Computed values

Calculations on monoclinic C6H6Li2O6 [C2/m] with HSE06 yield a high-frequency relative permittivity of 3.01, a refraction index of 1.74, a birefringence of 0.147, a normal-incidence reflectance below the band gap of 0.072 and an electronic polarizability αe of 16.7 Å³ per formula unit.
With HSE06, we obtain for T-yttrium tantalate a high-frequency relative permittivity of 3.99, a refraction index of 2.00, a birefringence of 0.041, a normal-incidence reflectance below the band gap of 0.111 and an electronic polarizability αe of 8.83 Å³ per formula unit.
Calculations on orthorhombic Sr2PtO3 [Immm] with HSE06 yield a high-frequency relative permittivity of 4.62, a refraction index of 2.15, a birefringence of 0.061, a normal-incidence reflectance below the band gap of 0.133 and an electronic polarizability αe of 11.9 Å³ per formula unit.
Calculations on M-fergusonite samarium niobate with HSE06 yield a high-frequency relative permittivity of 4.22, a refraction index of 2.06, a birefringence of 0.098, a normal-incidence reflectance below the band gap of 0.119 and an electronic polarizability αe of 9.60 Å³ per formula unit.
With HSE06, we obtain for CrI2 [C2/m] a high-frequency relative permittivity of 4.58, a refraction index of 2.14, a birefringence of 0.295, a normal-incidence reflectance below the band gap of 0.132 and an electronic polarizability αe of 13.2 Å³ per formula unit.
With HSE06, we obtain for 6H-Ba3LuRu2O9 a high-frequency relative permittivity of 5.74, a refraction index of 2.40, a birefringence of 0.551, a normal-incidence reflectance below the band gap of 0.169 and an electronic polarizability αe of 31.4 Å³ per formula unit.
Calculations on tetragonal lanthanum oxyselenide [I4/mmm] with HSE06 yield a high-frequency relative permittivity of 5.30, a refraction index of 2.30, a birefringence of 0.137, a normal-incidence reflectance below the band gap of 0.155 and an electronic polarizability αe of 14.5 Å³ per formula unit.
With HSE06, we obtain for defect chalcopyrite HgGa2Te4 [I-4] a high-frequency relative permittivity of 9.29, a refraction index of 3.05, a birefringence of 0.024, a normal-incidence reflectance below the band gap of 0.256 and an electronic polarizability αe of 39.0 Å³ per formula unit.